First-principles data

gas-phase reaction SiF3Cl → SiF3 + Cl | a collision-limit estimate on ωB97M(2)//PBE0-D3(BJ) (remark: not checked against measurements) | log₁₀ of the upper-bound high-pressure-limit rate coefficient in s⁻¹ at 200 °C -36.8 | log₁₀ of the upper-bound high-pressure-limit rate coefficient in s⁻¹ at 300 °C -27.4 | log₁₀ of the upper-bound high-pressure-limit rate coefficient in s⁻¹ at 400 °C -20.8
gaseous PhCOOH, name: benzoic acid | ωB97X-D3(BJ) | zero-point vibrational energy (ZPVE) 3.183 eV
C54 TiSi2(001) / 4 atomic planes of rock-salt TiN(001) / C54 TiSi2(001) junction, listed from the bottom up, matched at 5:12:5 surface cells, strained by up to 3.9%, each crystal's close-packed rows turned from the last one's by 15° then 15°, with a the shortest axis and c the longest | PBEsol + Landauer transport (remark: the same calculation in r2SCAN missed its lab check on sharp joins of pure metals; an idealized interface; may not be converged) | resistance-area product 3.86 fΩ m² | mean probability of electron backscattering at the interface 66.8 % | specific Landauer conductance (per unit area) 0.1733 ×10¹⁵ S/m²
methylated amorphous SiO2 with 2.8 Si-CH3/nm² and 1.4 OH/nm² (model of SiOCH), reaction [CHO2]* + Ru(EtCp)2 → EtCp* + [CHO2]Ru(EtCp) (Ru(EtCp)2 = bis(ethylcyclopentadienyl)ruthenium) at a full inhibitor layer of HCOOH (bound by HCOOH + OH* → CHO2* + H2O; 1.4 per nm²), 1.45 nm² cell | rev-vdW-DF2//r2SCAN+rVV10 (remark: not checked against measurements; one patch of a glass that a learned potential made; the slab may have a lower form) | reaction energy with the products still adsorbed, referenced to the separated reactants 1.66 eV | overall energy change of reaction from isolated reactants to isolated products 2.57 eV